First-principles data

Ta₂Nb₂VN₅ in P-6m2, hexagonal, neutral N self-interstitial, relative to the pure elements, supercell of 40 atoms | PET-OMAD-S (machine-learned potential) | energy of formation: 3.59 eV
Ca₂AuZn₄Si₃ in P-4m2, tetragonal, neutral Au self-interstitial, relative to the pure elements, supercell of 30 atoms | r2SCAN | energy of formation: 1.27 eV